## hydroxylated (0001) slab of wurtzite ZnO (bridging OH: 5.6 nm⁻²), Al atom (in C2H6Al; bonded to 2 C, and to 2 O of the surface) of reacted AlMe3 (split into C2H6Al (on O) and CH3 (on Zn)), at a coverage of 0.92/nm²
r2SCAN+rVV10 results
remark: the slab has an unscreened polarization field; other products may be lower
shortest bond length Al-C: 1.96 Å
longest bond length Al-C: 2.02 Å
shortest bond length Al-O (to the surface): 1.79 Å
longest bond length Al-O (to the surface): 1.82 Å
height above the adsorbate-free surface's top heavy atom: 1.5 Å

## hydroxylated hexagonal La2O3(0001), with 10.0 OH per nm², Al atom (in C2H6Al; bonded to 2 C, and to 2 O of the surface) of the adsorbed product of the step O-H* + AlMe3 → O-AlMe2* + CH4, coverage 0.83 per nm²
r2SCAN+rVV10 results
remark: one of several forms of this termination; the surface is metastable, as it has a lower form; the product may have lower forms
shortest bond length Al-C: 1.99 Å
longest bond length Al-C: 2.00 Å
shortest bond length Al-O (to the surface): 1.76 Å
longest bond length Al-O (to the surface): 1.86 Å
height above the adsorbate-free surface's top heavy atom: 1.1 Å